Computed values

Task: estimate the HSE06 ΔSCF result for a Si atom (bonded to 4 O at 1.59 to 1.64 Å; 2.2 Å from the defect's centre; 1.5 Å into the amorphous SiO2 from the interface) at an O vacancy (charge +2; 0.6 Å into the amorphous SiO2 from the interface) in a stack of o-Hf0.5Zr0.5O2(100)/a-SiO2 heterostructure (remark: atoms' shifts narrowly missed their lab check; one small model of the interface; the alloy is an ordered stand-in; includes a wider rearrangement of the stack; atoms move off their sites; the frozen core made Si's shifts 12% too large in test molecules).
Answer: Si 2p chemical shift from the average binding energy in the bulk-like region of the amorphous SiO2 in the absence of the defect 0.14 eV

Q: What does HSE06 ΔSCF give for a Si atom (bonded to 4 C at 1.86 to 1.89 Å; 2.6 Å from the defect's centre; 4.7 Å into the 4H-SiC from the interface) at interstitial H (charge +1; 2.9 Å into the 4H-SiC from the interface) in a stack of SiO2-covered 4H-SiC(1-100) (remark: atoms' shifts narrowly missed their lab check; one small model of the interface; the frozen core made Si's shifts 12% too large in test molecules)?
A: The Si 2p binding energy shift with respect to the same atom without the defect is 0.46 eV.

Q: What does r2SCAN ΔSCF on HSE06 geometries give for a Si atom (bonded to 3 O at 1.64 to 1.69 Å and 1 N at 1.67 Å; bonded to the added N; 0.6 Å into the amorphous SiO2 from the interface) at an O vacancy with added N (charge -1; 0.3 Å into the monoclinic HfO2 from the interface) in a stack of HfO2 (monoclinic, (001) orientation) on SiO2 (amorphous) (remark: atoms' shifts narrowly missed their lab check; one small model of the interface; the frozen core made Si's shifts 12% too large in test molecules)?
A: The Si 2p binding energy shift with respect to the same atom without the defect is -1.23 eV.

Q: What does PBEsol ΔSCF on r2SCAN geometries give for the complex formed by an Al dopant on an Y site and a Si dopant on an Y site in cubic Y2O3 [No. 206] (charge +1, on the Y site with 6 O at 2.28 Å and the Y site with 6 O at 2.25 to 2.33 Å, atom: Si with 4 O at 1.66 to 1.69 Å, part of the defect) (remark: such values missed their lab check; the frozen core may make Si's shifts 10 to 20% too large)?
A: The Si 2p binding energy minus that of silicon substituting for yttrium in charge state +1 is -0.17 eV.